Calculations on silver tetraiodomercurate(II) (I-42m, tetragonal) with DFT-r2SCAN yield an E_f of -0.34 eV/atom.